First-principles data

According to LDA, Hf₃TiSe₆Te₂ (P2/m, No. 10) has a DOS near E_F (about ±0.4 eV) of 0.316 states/eV per atom. According to r²SCAN+SOC, Nb₃N (Pnma, No. 62) has a DOS near E_F (about ±0.4 eV) of 0.473 states/eV per atom. According to BEEF-vdW, Zr₂Pd₂Ag₂InAl (P4̄m2, No. 115) has a DOS near E_F (about ±0.4 eV) of 0.431 states/eV per atom. According to r2SCAN, the Cu_In defect in InTe (Fm3̄m, No. 225) (sublattice concentration 1/16) has a DOS near E_F (about ±0.4 eV) of 0.393 states/eV per atom. According to PBEsol, the N_S defect (site 2 of 2) in Ca₂Y₃S₆ (C2/m, No. 12) (sublattice concentration 1/18) has a DOS near E_F (about ±0.4 eV) of 0.185 states/eV per atom. According to vdW-DF2, a neutral vanadium antisite on the tellurium site in a sheet of Hf₂VS₄Te₂ (supercell size: 27 atoms) has a DOS near E_F (about ±0.4 eV) of 0.407 states/eV per atom, a spin polarization ratio near the Fermi energy of 66.96 %, a total magnetic moment per cell of 10.47 μ_B and a highest spin moment of any atom of 3.439 μ_B. At the BEEF-vdW level, VFeRh₁₄ (P4/mmm, No. 123) shows a DOS near E_F (about ±0.4 eV) of 1.209 states/eV per atom, a spin polarization ratio near the Fermi energy of 3.46 % and a highest spin moment of any atom of 2.888 μ_B. At the SCAN+rVV10 level, the V_Sn⁰ defect (site 2 of 3) in Sn₃Ge₅ (Pmm2, No. 25) (supercell size: 32 atoms) shows a DOS near E_F (about ±0.4 eV) of 0.222 states/eV per atom. At the HSE06 level, Se substituting for Cl in Rb2WF4Cl2 (C2/m) (1 in 8) shows a DOS near E_F (about ±0.4 eV) of 0.111 states/eV per atom. At the LDA level, the Cd_Mg defect in half-Heusler MgNiSb (F4̄3m, No. 216) (25% Cd-doped) shows a DOS near E_F (about ±0.4 eV) of 0.466 states/eV per atom. At the r²SCAN+rVV10 level, Ba₃Au₂Zn₂P₄ (P3̄m1, No. 164) shows a DOS near E_F (about ±0.4 eV) of 0.148 states/eV per atom. At the HSE06 level, Ta₃In₂Se₆ (C2, No. 5) shows a DOS near E_F (about ±0.4 eV) of 0.247 states/eV per atom.